formula; space group; system; theory; remark; result
Pb2TiZrO6; P4/mmm; -; rVV10; -; calculated E_gap 2.23 eV
CoTi; Pm-3m; on the lattice of CoFe; PBE; -; mean Fermi velocity ⟨vF⟩ 3.527 10⁵ m/s
lead(II) oxide; -; 2D form, biaxial strain ε∥ = +1%; TPSS; -; CBM depth below vacuum 1.88 eV
AgAl3; C2/m; +0.8% biaxial strain in the (001) plane; LDA; doubtful: the k-mesh, or the interpolation on it, may be too coarse; D(E) averaged from about 0.2 eV below to about 0.2 eV above EF 0.315 states/eV per atom